DD-RSH-CAM with spin-orbit coupling run on InAl3N4 (Cm) finished: calculated excess of the least direct gap over the band gap by DD-RSH-CAM = 0.00 eV
DD-RSH-CAM with spin-orbit coupling run on Zn3BeO4 (I-42m) finished: calculated excess of the least direct gap over the band gap by DD-RSH-CAM = 0.00 eV
DD-RSH-CAM with spin-orbit coupling run on Ag1 Au1 O2 (#14) finished: calculated excess of the least direct gap over the band gap by DD-RSH-CAM = 0.26 eV
DD-RSH-CAM with spin-orbit coupling run on Cd1 Se4 Zn3 (#121) finished: calculated excess of the least direct gap over the band gap by DD-RSH-CAM = 0.00 eV
DD-RSH-CAM run on KBe4P3 (P4/mmm) finished: calculated excess of the least direct gap over the band gap by DD-RSH-CAM = 0.34 eV
DD-RSH-CAM run on Nd2 O7 Sn2 (#227) (remark: 4f levels left out) finished: calculated excess of the least direct gap over the band gap by DD-RSH-CAM = 0.00 eV
DD-RSH-CAM with spin-orbit coupling run on inverse spinel MgGa2O4 (Imma) finished: calculated excess of the least direct gap over the band gap by DD-RSH-CAM = 0.00 eV
DD-RSH-CAM with spin-orbit coupling run on O3 Sc1 Y1 (#73) finished: calculated excess of the least direct gap over the band gap by DD-RSH-CAM = 0.02 eV
DD-RSH-CAM with spin-orbit coupling run on In3 S6 Sc1 (#146) finished: calculated excess of the least direct gap over the band gap by DD-RSH-CAM = 0.12 eV
DD-RSH-CAM with spin-orbit coupling run on CdAlSbSe (R3m) finished: calculated excess of the least direct gap over the band gap by DD-RSH-CAM = 0.00 eV
DD-RSH-CAM with spin-orbit coupling run on Sr4Al6WO16 (I-43m) finished: calculated excess of the least direct gap over the band gap by DD-RSH-CAM = 0.00 eV
DD-RSH-CAM with spin-orbit coupling run on Ag2 Hf1 S3 (#64) finished: calculated excess of the least direct gap over the band gap by DD-RSH-CAM = 0.33 eV
DD-RSH-CAM with spin-orbit coupling run on Cd4 S1 Se2 Te1 (#121) finished: calculated excess of the least direct gap over the band gap by DD-RSH-CAM = 0.00 eV
DD-RSH-CAM with spin-orbit coupling run on As2TeSe2 (C2/m) finished: calculated excess of the least direct gap over the band gap by DD-RSH-CAM = 0.15 eV
DD-RSH-CAM with spin-orbit coupling run on In2 Se1 Te1 (#160) finished: calculated excess of the least direct gap over the band gap by DD-RSH-CAM = 0.01 eV
DD-RSH-CAM with spin-orbit coupling run on Cu2 Mg1 S4 Si1 (#31) finished: calculated excess of the least direct gap over the band gap by DD-RSH-CAM = 0.00 eV
DD-RSH-CAM with spin-orbit coupling run on Mg1 O6 Sr2 Te1 (#12) finished: calculated excess of the least direct gap over the band gap by DD-RSH-CAM = 0.00 eV
DD-RSH-CAM with spin-orbit coupling run on Ge2 H1 N3 (#36) finished: calculated excess of the least direct gap over the band gap by DD-RSH-CAM = 0.22 eV
DD-RSH-CAM with spin-orbit coupling run on Be1 Te1 (#216) finished: calculated excess of the least direct gap over the band gap by DD-RSH-CAM = 1.77 eV
DD-RSH-CAM with spin-orbit coupling run on monoclinic SrAl2O4 finished: calculated excess of the least direct gap over the band gap by DD-RSH-CAM = 0.08 eV
DD-RSH-CAM with spin-orbit coupling run on Sc2Ge2O7 (Fd-3m) finished: calculated excess of the least direct gap over the band gap by DD-RSH-CAM = 0.12 eV
DD-RSH-CAM with spin-orbit coupling run on Al1 N1 O1 Zn1 (#26) finished: calculated excess of the least direct gap over the band gap by DD-RSH-CAM = 0.48 eV
DD-RSH-CAM with spin-orbit coupling run on Au1 Bi1 O2 (#166) finished: calculated excess of the least direct gap over the band gap by DD-RSH-CAM = 1.45 eV
DD-RSH-CAM with spin-orbit coupling run on Cs1 Sb1 Se2 (#2) finished: calculated excess of the least direct gap over the band gap by DD-RSH-CAM = 0.04 eV